r2SCAN + Boltzmann transport with a constant mean free path predicts that Re3N (space group P-6m2) (r²SCAN geometry) (remark: this method missed its lab check) has an ordinary RH (B ∥ a, B → 0, 295 K) of 0.223 ×10⁻¹⁰ m³/C, a low-field ordinary Hall coeff. (295 K, B ∥ c, n-type negative) of -1.91 ×10⁻¹⁰ m³/C and an ordinary Hall effect (OHE) coefficient averaged over orientations at 295 K (weak field, negative for electrons) of -0.487 ×10⁻¹⁰ m³/C.
RPBE + Boltzmann transport with electron-phonon scattering gives SrBi3 (space group Pm-3m) (remark: the same calculation in r2SCAN missed its lab check on Hall coefficients for a constant mean free path; without dispersion, so weakly bound layers or chains may lie too far apart) an initial slope dρ_H/dB of the ordinary Hall resistivity at 295 K (negative if electron-like) of 2.54 ×10⁻¹⁰ m³/C and a lattice-scattering-limited Hall mobility at 295 K of 7.1 cm²/(V s).
LAK + Boltzmann transport with a constant relaxation time gives CaNiGe2 (space group Cmcm) (r2SCAN structure, axes c < a < b) (remark: the same calculation in r2SCAN missed its lab check on Hall coefficients for a constant mean free path; a component's sign depends on the scattering that is assumed) an ordinary RH (B ∥ a, B → 0, 295 K) of 2.33 ×10⁻¹⁰ m³/C, an ordinary RH (B ∥ b, B → 0, 295 K) of 0.459 ×10⁻¹⁰ m³/C, a low-field ordinary Hall coeff. (295 K, B ∥ c, n-type negative) of 0.793 ×10⁻¹⁰ m³/C and an ordinary Hall effect (OHE) coefficient averaged over orientations at 295 K (weak field, negative for electrons) of 1.20 ×10⁻¹⁰ m³/C.
PBEsol + Boltzmann transport with a constant relaxation time gives pyrite-type platinum diantimonide (space group Pa-3) (r²SCAN geometry) (remark: the same calculation in r2SCAN missed its lab check on Hall coefficients for a constant mean free path; it has a gap, or nearly one, in some functional, so may be no metal; the mean Hall coefficient's sign depends on the scattering that is assumed) an initial slope dρ_H/dB of the ordinary Hall resistivity at 295 K (negative if electron-like) of -20.2 ×10⁻¹⁰ m³/C.
PBEsol + Boltzmann transport with a constant relaxation time gives ordered ZrSb0.5P0.5 (space group P63/mmc) (r²SCAN geometry) (remark: the same calculation in r2SCAN missed its lab check on Hall coefficients for a constant mean free path) an ordinary RH (B ∥ a, B → 0, 295 K) of -8.45 ×10⁻¹⁰ m³/C, a low-field ordinary Hall coeff. (295 K, B ∥ c, n-type negative) of -7.63 ×10⁻¹⁰ m³/C and an ordinary Hall effect (OHE) coefficient averaged over orientations at 295 K (weak field, negative for electrons) of -8.18 ×10⁻¹⁰ m³/C.
r2SCAN + Boltzmann transport with a constant relaxation time gives IrGe4 (space group P3121) (r²SCAN geometry) (remark: this method missed its lab check on Hall coefficients for a constant mean free path; so anisotropic that a polycrystal's value can lie far from the mean) an ordinary RH (B ∥ a, B → 0, 295 K) of 11.6 ×10⁻¹⁰ m³/C, a low-field ordinary Hall coeff. (295 K, B ∥ c, n-type negative) of 38.2 ×10⁻¹⁰ m³/C and an ordinary Hall effect (OHE) coefficient averaged over orientations at 295 K (weak field, negative for electrons) of 20.5 ×10⁻¹⁰ m³/C.
r2SCAN with spin–orbit coupling + Boltzmann transport with a constant mean free path predicts that InTi2C MAX phase (r²SCAN geometry) (remark: the same calculation in r2SCAN missed its lab check; the mean Hall coefficient's sign depends on the scattering that is assumed; so anisotropic that a polycrystal's value can lie far from the mean) has an ordinary RH (B ∥ a, B → 0, 295 K) of -1.69 ×10⁻¹⁰ m³/C, a low-field ordinary Hall coeff. (295 K, B ∥ c, n-type negative) of 3.30 ×10⁻¹⁰ m³/C and an ordinary Hall effect (OHE) coefficient averaged over orientations at 295 K (weak field, negative for electrons) of -0.025 ×10⁻¹⁰ m³/C.
PBEsol + Boltzmann transport with a constant relaxation time gives tetragonal pentatungsten trisilicide (r²SCAN geometry) (remark: the same calculation in r2SCAN missed its lab check on Hall coefficients for a constant mean free path; a component's sign depends on the scattering that is assumed) an ordinary RH (B ∥ a, B → 0, 295 K) of -2.97 ×10⁻¹⁰ m³/C, a low-field ordinary Hall coeff. (295 K, B ∥ c, n-type negative) of 0.457 ×10⁻¹⁰ m³/C and an ordinary Hall effect (OHE) coefficient averaged over orientations at 295 K (weak field, negative for electrons) of -1.83 ×10⁻¹⁰ m³/C.
HSE06 + Boltzmann transport with a constant mean free path predicts that LaAuAl3 (space group I4mm) (r2SCAN structure) (remark: the same calculation in r2SCAN missed its lab check) has an ordinary RH (B ∥ a, B → 0, 295 K) of 3.71 ×10⁻¹⁰ m³/C, a low-field ordinary Hall coeff. (295 K, B ∥ c, n-type negative) of 4.10 ×10⁻¹⁰ m³/C and an ordinary Hall effect (OHE) coefficient averaged over orientations at 295 K (weak field, negative for electrons) of 3.84 ×10⁻¹⁰ m³/C.
HSE06 + Boltzmann transport with a constant relaxation time predicts that Al2Ag3La (space group P6/mmm) (r²SCAN geometry) (remark: the same calculation in r2SCAN missed its lab check on Hall coefficients for a constant mean free path) has an ordinary RH (B ∥ a, B → 0, 295 K) of 0.144 ×10⁻¹⁰ m³/C, a low-field ordinary Hall coeff. (295 K, B ∥ c, n-type negative) of 5.38 ×10⁻¹⁰ m³/C and an ordinary Hall effect (OHE) coefficient averaged over orientations at 295 K (weak field, negative for electrons) of 1.89 ×10⁻¹⁰ m³/C.
HSE06 + Boltzmann transport with a constant mean free path predicts that La2Li2Si3 (space group Cmcm) (after r2SCAN structural relaxation, unit cell with a < c < b) (remark: the same calculation in r2SCAN missed its lab check; the mean Hall coefficient's sign depends on the scattering that is assumed; so anisotropic that a polycrystal's value can lie far from the mean) has an ordinary RH (B ∥ a, B → 0, 295 K) of -56.9 ×10⁻¹⁰ m³/C, an ordinary RH (B ∥ b, B → 0, 295 K) of 4.46 ×10⁻¹⁰ m³/C, a low-field ordinary Hall coeff. (295 K, B ∥ c, n-type negative) of -6.46 ×10⁻¹⁰ m³/C and an ordinary Hall effect (OHE) coefficient averaged over orientations at 295 K (weak field, negative for electrons) of -19.6 ×10⁻¹⁰ m³/C.
r2SCAN with spin–orbit coupling + Boltzmann transport with a constant mean free path predicts that NbSnS2 (space group P63/mmc) (r²SCAN geometry) (remark: the same calculation in r2SCAN missed its lab check; the mean Hall coefficient's sign depends on the scattering that is assumed; so anisotropic that a polycrystal's value can lie far from the mean) has an ordinary RH (B ∥ a, B → 0, 295 K) of 6.11 ×10⁻¹⁰ m³/C, a low-field ordinary Hall coeff. (295 K, B ∥ c, n-type negative) of 0.677 ×10⁻¹⁰ m³/C and an ordinary Hall effect (OHE) coefficient averaged over orientations at 295 K (weak field, negative for electrons) of 4.30 ×10⁻¹⁰ m³/C.
HSE06 + Boltzmann transport with a constant mean free path gives Sc2Pt (space group Pnma) (r2SCAN structure, axes b < a < c) (remark: the same calculation in r2SCAN missed its lab check; so anisotropic that a polycrystal's value can lie far from the mean) an ordinary RH (B ∥ a, B → 0, 295 K) of -0.281 ×10⁻¹⁰ m³/C, an ordinary RH (B ∥ b, B → 0, 295 K) of 0.803 ×10⁻¹⁰ m³/C, a low-field ordinary Hall coeff. (295 K, B ∥ c, n-type negative) of 1.97 ×10⁻¹⁰ m³/C and an ordinary Hall effect (OHE) coefficient averaged over orientations at 295 K (weak field, negative for electrons) of 0.829 ×10⁻¹⁰ m³/C.
r2SCAN + Boltzmann transport with a constant mean free path gives ScIr3Si7 (space group R-3c) (r2SCAN structure) (remark: this method missed its lab check; its Fermi surface is small, so slight doping could change this greatly; the mean Hall coefficient's sign depends on the scattering that is assumed) an ordinary RH (B ∥ a, B → 0, 295 K) of -45.8 ×10⁻¹⁰ m³/C, a low-field ordinary Hall coeff. (295 K, B ∥ c, n-type negative) of -247 ×10⁻¹⁰ m³/C and an ordinary Hall effect (OHE) coefficient averaged over orientations at 295 K (weak field, negative for electrons) of -113 ×10⁻¹⁰ m³/C.
r2SCAN + Boltzmann transport with a constant relaxation time predicts that sodium zinc antimonide (space group P4/nmm) (r²SCAN geometry) (remark: this method missed its lab check on Hall coefficients for a constant mean free path; it has a gap, or nearly one, in some functional, so may be no metal; so anisotropic that a polycrystal's value can lie far from the mean) has an ordinary RH (B ∥ a, B → 0, 295 K) of 154 ×10⁻¹⁰ m³/C, a low-field ordinary Hall coeff. (295 K, B ∥ c, n-type negative) of -145 ×10⁻¹⁰ m³/C and an ordinary Hall effect (OHE) coefficient averaged over orientations at 295 K (weak field, negative for electrons) of 54.5 ×10⁻¹⁰ m³/C.
PBEsol + Boltzmann transport with a constant mean free path gives kotulskite (palladium monotelluride) (space group P63/mmc) (r²SCAN geometry) (remark: the same calculation in r2SCAN missed its lab check; the mean Hall coefficient's sign depends on the scattering that is assumed) an ordinary RH (B ∥ a, B → 0, 295 K) of 0.052 ×10⁻¹⁰ m³/C, a low-field ordinary Hall coeff. (295 K, B ∥ c, n-type negative) of -2.72 ×10⁻¹⁰ m³/C and an ordinary Hall effect (OHE) coefficient averaged over orientations at 295 K (weak field, negative for electrons) of -0.872 ×10⁻¹⁰ m³/C.